Simulation summary

| compound | functional | remark | activation energy for surface diffusion by hopping, second-lowest-barrier direction [eV] |
|---|---|---|---|
| gold adatom on tungsten (100) | r2SCAN+rVV10 | this method missed its lab check on barriers; the program warned about an electronic state; the slab's magnetism may be an artefact | 0.493 |